Calculated properties

CaPtGaSn (space group Amm2) / r²SCAN / nearest neighbours (Pt–Ga): 2.64 Å / nearest neighbours (Pt–Sn): 2.73 Å / nearest neighbours (Ca–Pt): 2.89 Å
Al4Au4La3 (space group Immm) / r²SCAN / nearest neighbours (Au–Al): 2.55 Å / nearest neighbours (La–Au): 3.31 Å
C6H8ClNO (space group P2_1/c) / r²SCAN+rVV10 / nearest neighbours (H–O): 0.98 Å / nearest neighbours (H–N): 1.03 Å / nearest neighbours (C–H): 1.08 Å / nearest neighbours (C–O): 1.35 Å / nearest neighbours (C–C): 1.38 Å / nearest neighbours (H–Cl): 2.09 Å
PdSi2SrZn (space group I-4m2) / r²SCAN / nearest neighbours (Si–Si): 2.42 Å / nearest neighbours (Pd–Si): 2.52 Å / nearest neighbours (Zn–Si): 2.52 Å / nearest neighbours (Sr–Si): 3.24 Å